{"compound": "ordered ZnSe₀.₂₅S₀.₇₅", "space_group": "No. 215", "system": "Ta substituting for Zn (Ta_{Zn}), an ordered alloy", "method": "r²SCAN", "remark": "the spin is unsure", "m_loc(Ta), q = +1, PAW-sphere projection [μB]": 1.29, "m_loc(Ta), q = 0, PAW-sphere projection [μB]": 1.64, "m_loc(Ta), q = -1, PAW-sphere projection [μB]": 1.23}
{"compound": "hexagonal lanthanum oxide", "system": "interstitial Ta (Taᵢ)", "method": "r²SCAN", "remark": "the spin is unsure; a lower state may be missing", "m_loc(Ta), q = 0, PAW-sphere projection [μB]": 0.52}